First-principles data

When an asymmetric Σ3 (33-2)//(-1 -1 14) tilt boundary about [1-10] in BCC Mo is calculated with DFT-PBEsol (remark: the same calculation in r2SCAN missed its lab check), the grain boundary energy is 1.237 J/m².
When the FCC Ir symmetric tilt GB (Σ11, GB plane (113), rotation axis [1-10]) is calculated with DFT-PBEsol (remark: the same calculation in r2SCAN missed its lab check), the grain boundary energy is 0.658 J/m².
We ran RPBE on the Σ65 (740)[001] symmetric tilt grain boundary in fcc Rh (remark: the same calculation in r2SCAN missed its lab check) and found that its grain boundary energy is 1.434 J/m².
When the Σ41 (910)[001] symmetric tilt grain boundary in fcc Al is calculated with RPBE (remark: the same calculation in r2SCAN missed its lab check; may depend on the cell's size), the grain boundary energy is 0.440 J/m².